Simulation summary

- Nb7Fe6 in R-3m, (10-11) surface, 12.6 Å film: N12 (remark: doubtful: it includes the strain energy of another functional's geometry) γ_surf 3.1 J m⁻²
- Sr2ZrMnO6 in No. 225, sulfur substituting for oxygen, 1 out of 24: HLE16 (remark: not the ground state) total spin magnetic moment of the cell 12 μ_B, maximum spin magnetic moment on a single atom 3.352 μ_B
- AuZn in P213, (001) surface, 5.0 Å film: PET-OMat-S (machine-learned potential) γ_surf 0.6 J m⁻²
- AgInSe2 in No. 166, cadmium substituting for indium, 1 out of 7: GGA-PBEsol electronic density of states near the Fermi level (within about 0.4 eV) 0.390 states/eV per atom